Q: What does DFT (r2SCAN) give for beta-Ga<sub>2</sub>O<sub>3</sub> (C2/m) containing 3.2×10²¹ tantalum atoms per cubic centimeter in place of 8.33% of its gallium atoms (periodic array of neutral dopants, site beside 6 O, at the undoped r2SCAN lattice, site symmetry m, no spin-orbit coupling) (remark: not checked against measurements; dopant states pin the Fermi level, so the carrier count is an estimate)?
A: The share of the conduction band edge on Ta is 8.0 % and the spin splitting of the conduction band edge (minority minus majority) is 0.116 eV.